First-principles data

[transition-state theory on r²SCAN+rVV10] bare Cu(111), reaction HfCl4 → HfCl3* + Cl* at a full inhibitor layer of octylphosphonic acid (bound by OctPO3H2 → PC8H18O3* + ½ H2; 5.4 per nm²), 1.48 nm² cell, gas at 10 Pa (remark: not checked against measurements; from a constrained structure, not a true saddle; the inhibitors move aside, over an unknown barrier; the top may be a constrained point on the way into the layer; with estimated vibrations): log₁₀ of the Arrhenius prefactor for the surface reaction starting from the adsorbed state, in s⁻¹, at 250 °C = 13.1
[transition-state theory on r²SCAN+rVV10] clean (0001) surface of ruthenium, reaction Ru(tmm)(CO)3 → Ru(tmm)(CO)2* + CO* (Ru(tmm)(CO)3 = tricarbonyl(trimethylenemethane)ruthenium) at a full inhibitor layer of pinacolborane (bound by HBpin → BC6H12O2* + ½ H2; 2.5 per nm²), surface cell area 1.57 nm², p = 10 Pa (remark: not checked against measurements; from a constrained structure, not a true saddle; the inhibitors move aside, over an unknown barrier; the top may be a constrained point on the way into the layer; with estimated vibrations): log₁₀ of the Arrhenius prefactor for the surface reaction starting from the adsorbed state, in s⁻¹, at 250 °C = 12.8, log10 of the surface reaction rate constant relative to the adsorbed state, k in s⁻¹, T = 250 °C = -14.5
[transition-state theory on r²SCAN+rVV10] bare Mo(110), reaction [C6H13S]* + MoO2Cl2 → Cl* + [C6H13S]MoO2Cl* at a full inhibitor layer of hexanethiol (bound by HexSH → C6H13S* + ½ H2; 5.9 per nm²), 1.54 nm² cell, gas at 10 Pa (remark: not checked against measurements; from a constrained structure, not a true saddle; other bonds change too; the top may be a constrained point on the way into the layer; with estimated vibrations): log₁₀ of the Arrhenius prefactor for the surface reaction starting from the adsorbed state, in s⁻¹, at 400 °C = 12.2, log10 of the surface reaction rate constant relative to the adsorbed state, k in s⁻¹, T = 400 °C = -4.6
[transition-state theory on r²SCAN+rVV10] amorphous HfO2 with 6.7×10¹⁴ OH/cm², reaction [C5H7O2]* + MoCl5 → Cl* + [C5H7O2]MoCl4* at a full inhibitor layer of acetylacetone (enol) (bound by Hacac + OH* → C5H7O2* + H2O; 3.3 per nm²), surface cell area 1.19 nm², p = 10 Pa (remark: not checked against measurements; an electron may have moved between the precursor and the surface; one patch of a glass that a learned potential made; the adsorbed precursor is ionized, so this holds only at about one per cell; with estimated vibrations): log₁₀ of the Arrhenius prefactor for the surface reaction starting from the adsorbed state, in s⁻¹, at 400 °C = 10.5, log10 of the surface reaction rate constant relative to the adsorbed state, k in s⁻¹, T = 400 °C = -0.1